Simulation summary

Formula  Space group  Case  Functional  Result
SnSiO4  -  (010) film, about 9 Å thick ({100} on the underlying tetragonal axes), with S for the outermost O  hybrid DFT (HSE06)  ionization potential (IP) 5.99 eV
(110) orthorhombic CoCuFe2 surface  Pmmm  4.0 Å thin film  DFT (LDA)  maximum site-projected spin moment 2.465 μB